r2SCAN+rVV10 gives Zn3TeSe2 in Cc (at 300 K) a phonon thermal conductivity in the a direction inside one 100 nm grain of 5.3 W/m·K, a κL along b in a single 100 nm grain of 4.8 W/m·K and a single-grain lattice thermal conductivity κl (c axis, 100 nm grain) of 5.4 W/m·K.